| compound | space group | case | method | remark | E_surf [J/m^2] |
|---|---|---|---|---|---|
| NaCu2SbS4 | I-4 | (112) surface | r2SCAN+rVV10 | may be polar | 0.46 |
| triclinic Ta3AuBi12O28 | P1 | (001)-oriented surface | DFT-r2SCAN | - | 0.59 |
| monoclinic Tl2Se2O7 | C2/c | (110)-oriented surface | r2SCAN+rVV10 | perhaps lowered by a distortion | 0.26 |
| monoclinic Mn5Si | C2/m | (001)-oriented surface | DFT-r2SCAN | - | 1.93 |
| rhombohedral TiZrN2 | R-3m | (10-14)-oriented surface | DFT-r2SCAN | - | 1.50 |
| LiNbFeSi | F-43m | (111) surface, no spin | DFT-r2SCAN | may be polar | 1.97 |
| Pd2Te3Se | P-3m1 | (0001) surface | DFT-r2SCAN | - | 0.17 |
| hexagonal CuHo3SiSe7 | P6_3 | (0001)-oriented surface | DFT-r2SCAN | may be polar | 0.69 |
| hexagonal ZnRuNi6 | P-6m2 | (20-21)-oriented surface | DFT-r2SCAN | - | 2.17 |
| Ag13Zn2 | P-1 | (12-1) surface | DFT-r2SCAN | - | 0.92 |
| tetragonal hafnium dinitride | I4/mcm | (114)-oriented surface | DFT-r2SCAN | - | 1.65 |
| monoclinic In18GeSb6S35 | Pm | (111)-oriented surface | DFT-r2SCAN | perhaps lowered by a distortion | 0.26 |
| monoclinic In3AsSe3 | Cm | (310)-oriented surface | DFT-r2SCAN | - | 0.45 |
| cubic Ir2TaTi3O | Fd-3m | (211)-oriented surface | DFT-r2SCAN | - | 2.44 |
| rhombohedral InZr2C | R-3m | (0001)-oriented surface | DFT-r2SCAN | - | 1.67 |
| triclinic PdBa2H4 | P1 | (001)-oriented surface | r2SCAN+rVV10 | - | 0.68 |